With r²SCAN+U, we obtain for Li2MnZrO4 (I-4m2) a formation energy of -2.75 eV per atom.
Calculations on CuTi31N32 (Pm-3m) (spin-paired calculation) with r2SCAN yield a formation energy of -1.87 eV per atom.
With r2SCAN, we obtain for Sr3LuScO6 (R-3c) a formation energy of -3.37 eV per atom.
Calculations on Mg20Zr9WO40 (C2/m) with r2SCAN yield a formation energy of -3.14 eV per atom.